formula & space group & system & method & remark & formation energy E_f [eV] & expt. \\
\hline
ordered In₁.₅Ga₁.₅N₂As & Cm, #8 & neutral In-site vacancy (V_In) (next to 3 N), 36-atom cell, μi = μi(pure element) & HSE & doubtful: it includes the strain energy of another functional's geometry & 3.43 & - \\
Hf₄O & R-3, #148 & neutral interstitial N (Nᵢ), O-rich environment, 30 atoms per supercell & HSE & doubtful: it includes the strain energy of another functional's geometry & -3.96 & - \\
Si₅C & P-4m2, #115 & neutral Si-site vacancy (V_Si) (site 3 of 6), C-rich environment, 48 atoms per supercell & LDA & doubtful: it includes the strain energy of another functional's geometry & 2.64 & - \\
ordered Mg₀.₃₇₅Cd₀.₁₂₅Zn₀.₅S & P3m1, #156 & neutral Cd-on-Zn antisite (Cd_Zn) (site 4 of 4), 64-atom cell, μi = μi(pure element) & r²SCAN & - & 0.35 & - \\
SrCa₂YSe₄ & P2/m, #10 & neutral Sr self-interstitial (Srᵢ), 32-atom cell, μi = μi(pure element) & mBEEF & doubtful: it includes the strain energy of another functional's geometry & 5.16 & - \\
ZrIr₅P & P4/mmm, #123 & neutral Ir-on-Zr antisite (Ir_Zr), 28-atom cell, μi = μi(pure element) & GGA-PBEsol & - & 3.89 & - \\
Hf₂TiTe₆ & - & neutral Ti-on-Te antisite (Ti_Te) (next to 3 Hf) in a sheet, 27-atom cell, μi = μi(pure element) & PET-MAD-S 1.6 (machine-learned potential) & - & 3.78 & - \\
WSe₆ICl₆ & P-1, #2 & neutral Se-site vacancy (V_Se) (site 2 of 3), 28-atom cell, μi = μi(pure element) & r²SCAN & doubtful: it includes the strain energy of another functional's geometry & 0.32 & - \\
ordered Hf₀.₅Zr₀.₅SeTe & P3m1, #156 & neutral Hf-site vacancy (V_Hf) (next to 6 Te), 48-atom cell, μi = μi(pure element) & HSE06+D3(BJ) & doubtful: it includes the strain energy of another functional's geometry & 5.51 & - \\
La₂Ir₂Ni & C2/m, #12 & neutral interstitial H (Hᵢ), 30-atom cell, μi = μi(pure element) & optB88-vdW & doubtful: it includes the strain energy of another functional's geometry & -0.16 & - \\
TiRh₄Zn₂Ge & P4/mmm, #123 & neutral Zn-site vacancy (V_Zn) (site 1 of 2), 32-atom cell, μi = μi(pure element) & GGA-PBEsol & - & 0.85 & - \\
Ru₃CoNi₂Al₆ & I4/mmm, #139 & neutral Ni-site vacancy (V_Ni), 24-atom cell, μi = μi(pure element) & r²SCAN & - & 1.85 & - \\
C14 Be₂W & P6₃/mmc, #194 & neutral Be-on-W antisite (Be_W), W-rich environment, 36 atoms per supercell & rSCAN & doubtful: it includes the strain energy of another functional's geometry & 2.90 & - \\
carbon & P6/mmm, #191 & neutral C vacancy (V_C), 72-atom cell, μi = μi(pure element) & r2SCAN+rVV10 & - & 8.25 & C (graphite, P63/mmc): vacancy formation energy 7 eV (for C) \\
BiIn₃Sb₂Te₉ & P1, #1 & neutral Bi-on-In antisite (Bi_In) (site 3 of 3), 30-atom cell, μi = μi(pure element) & LDA & doubtful: it includes the strain energy of another functional's geometry & 0.09 & - \\
HfZr2Ti3N6 & P2/m & neutral C interstitial, 24-atom cell, from the pure elements & GGA-PBEsol & - & 3.67 & - \\
SnSi₆CGe₆ & P1, #1 & neutral Si-site vacancy (V_Si) (site 3 of 6), 28-atom cell, μi = μi(pure element) & AM05 & doubtful: it includes the strain energy of another functional's geometry & 1.44 & - \\
Pb₂CdSn₃S₆ & P-1, #2 & neutral Sn-site vacancy (V_Sn) (5-fold site), 36-atom cell, μi = μi(pure element) & N12 & doubtful: it includes the strain energy of another functional's geometry & 0.91 & - \\
TaW₅Mo₆ & Immm, #71 & neutral W-site vacancy (V_W) (site 1 of 3), 24-atom cell, μi = μi(pure element) & GGA-PBEsol & - & 3.88 & - \\
NaTi₅Se₈ & C2/m, #12 & neutral Se-site vacancy (V_Se) (site 4 of 4), 28-atom cell, μi = μi(pure element) & r2SCAN+SOC & doubtful: it includes the strain energy of another functional's geometry & 3.04 & - \\
Al₂AsBi & I-42d, #122 & neutral Al-site vacancy (V_Al), 32-atom cell, μi = μi(pure element) & HSE & doubtful: it includes the strain energy of another functional's geometry & 3.08 & - \\
InGa₅AsSb₅ & P3m1, #156 & neutral Sb-site vacancy (V_Sb) (site 5 of 5), 36-atom cell, μi = μi(pure element) & PET-OMat-S (machine-learned potential) & - & 1.23 & - \\
Ba₃ScTi₂O₉ & P-3m1, #164 & neutral interstitial N (Nᵢ), 30-atom cell, μi = μi(pure element) & HSE & doubtful: it includes the strain energy of another functional's geometry & 0.48 & - \\
SrCaY4S8 & R3m & neutral S interstitial, 28-atom cell, from the pure elements & r2SCAN+rVV10 & - & 0.30 & - \\
La₅Pd₂Au & I4/mcm, #140 & neutral La-site vacancy (V_La) (12-fold site), 32-atom cell, μi = μi(pure element) & HSE & doubtful: it includes the strain energy of another functional's geometry & 1.22 & - \\
TaV₂Ru & F-43m, #216 & neutral Ta-site vacancy (v_Ta), 32-atom cell, μi = μi(pure element) & rev-vdW-DF2 & doubtful: it includes the strain energy of another functional's geometry & 3.67 & - \\
Pb₃Zn₂S₅ & Cm, #8 & neutral Pb-site vacancy (V_Pb) (site 3 of 3), 30-atom cell, μi = μi(pure element) & HSE & doubtful: it includes the strain energy of another functional's geometry & 2.75 & - \\
TiZnGa & P-6m2 & neutral Ga-on-Ti antisite, 36-atom cell, from the pure elements & SOGGA & doubtful: it includes the strain energy of another functional's geometry & 1.40 & - \\
Zr₃RuFe₂ & P4/mmm, #123 & neutral Ru-site vacancy (V_Ru), 24-atom cell, μi = μi(pure element) & HSE & doubtful: it includes the strain energy of another functional's geometry & 2.06 & - \\
Sr3Ag2In9 & C2/m & neutral In-on-Sr antisite (17-fold site), 28-atom cell, from the pure elements & PET-OMAD-S (machine-learned potential) & - & 1.97 & - \\
CuGa₄AlO₈ & F-43m, #216 & neutral Ga-site vacancy (V_Ga), 28-atom cell, μi = μi(pure element) & r²SCAN & doubtful: a missing or small moment may come from starting with too little spin, or none & 4.34 & - \\
YScGe2O7 & C2 & neutral O vacancy (site 3 of 4), 33-atom cell, from the pure elements & HSE & - & 3.93 & - \\